Computed values

gaseous InMe2(NHtBu), name: (tert-butylamido)dimethylindium; G0W0@ωB97X-D3(BJ)//ωB97X-D3(BJ) (remark: not checked against measurements); binding energy of occupied level 14 (counted from the highest, with levels of like energy grouped): 22.9 eV; binding energy of occupied level 15 (counted from the highest, with levels of like energy grouped): 23.7 eV; binding energy of occupied level 16 (counted from the highest, with levels of like energy grouped): 23.8 eV; binding energy of occupied level 17 (counted from the highest, with levels of like energy grouped): 24.1 eV; binding energy of occupied level 18 (counted from the highest, with levels of like energy grouped): 26.8 eV
gaseous InMe2(NMe2), name: (dimethylamido)dimethylindium; G0W0@ωB97X-D3(BJ)//ωB97X-D3(BJ) (remark: not checked against measurements); binding energy of occupied level 14 (counted from the highest, with levels of like energy grouped): 23.7 eV; binding energy of occupied level 15 (counted from the highest, with levels of like energy grouped): 23.8 eV; binding energy of occupied level 16 (counted from the highest, with levels of like energy grouped): 26.8 eV
gaseous Zn(OiPr)2, name: diisopropoxozinc; G0W0@ωB97X-D3(BJ)//ωB97X-D3(BJ) (remark: not checked against measurements); binding energy of occupied level 14 (counted from the highest, with levels of like energy grouped): 17.2 eV; binding energy of occupied level 15 (counted from the highest, with levels of like energy grouped): 17.5 eV; binding energy of occupied level 16 (counted from the highest, with levels of like energy grouped): 17.6 eV; binding energy of occupied level 17 (counted from the highest, with levels of like energy grouped): 19.2 eV; binding energy of occupied level 18 (counted from the highest, with levels of like energy grouped): 19.6 eV; binding energy of occupied level 19 (counted from the highest, with levels of like energy grouped): 22.6 eV
gaseous 2-C5F8, name: octafluoro-2-pentyne; G0W0@ωB97X-D3(BJ)//ωB97X-D3(BJ) (remark: not checked against measurements); binding energy of occupied level 14 (counted from the highest, with levels of like energy grouped): 24.7 eV; binding energy of occupied level 15 (counted from the highest, with levels of like energy grouped): 26.2 eV; binding energy of occupied level 16 (counted from the highest, with levels of like energy grouped): 27.2 eV; binding energy of occupied level 17 (counted from the highest, with levels of like energy grouped): 39.0 eV; binding energy of occupied level 18 (counted from the highest, with levels of like energy grouped): 40.4 eV